Within LDA, VPd₁₅B₈ (#8) is found to have an E_f of -0.24 eV atom⁻¹.

The (100) facet of MnFe₅Al₆ (#65) was studied in r²SCAN, where its specific surface energy equals 1.91 J/m².

Rb2Pb2O3 (I213) was studied in r²SCAN, where its crystal density equals 6.25 g cm⁻³, its energy relative to competing phases equals -58 meV atom⁻¹ and its cohesive energy equals 3.63 eV atom⁻¹.

The (111) surface of Zr2AlSi (Amm2) was studied in r²SCAN, where its specific surface energy equals 1.79 J/m².

Cd₃Te₂S (#43) was studied in r2SCAN+rVV10, where its bulk modulus equals 48 GPa.

The (111) facet of Ba₂NpNbO₆ (#12) was studied in r²SCAN, where its specific surface energy equals 0.89 J/m².

Ca₅Sb₃ (#193) was studied in r²SCAN, where its average energy of a set of vacancies equals 1.11 eV.

The (100) surface of ScZn11Al (Imm2) was studied in r²SCAN, where its specific surface energy equals 1.04 J/m².

Within r2SCAN+rVV10, Y₂Zn₁₅Ga₂ (#166) is found to have a volume per atom of 15.4 Å3/atom.

Within HSE06, CsPr₂Ag₃Te₅ (#63) (remark: 4f levels left out) is found to have a computed smallest direct gap of 1.74 eV and a computed band-gap energy (incl. SOC) of 1.35 eV.

Within r2SCAN+rVV10, interstitial O in ordered ZnTe₀.₅Se₀.₅ (#115) is found to have a single-atom oxygen binding energy in the host of 0.32 eV, a V(host + one O atom) − V(host) of 8.7 Å3 and a net spin moment change of the simulation cell after inserting one oxygen atom of 0.00 Bohr magnetons.

Interstitial H in HfTaN (#129) was studied in r²SCAN, where its single-atom hydrogen binding energy in the host equals 0.07 eV, its V(host + one H atom) − V(host) equals 1.8 Å3 and its net spin moment change of the simulation cell after inserting one hydrogen atom equals 0.00 Bohr magnetons.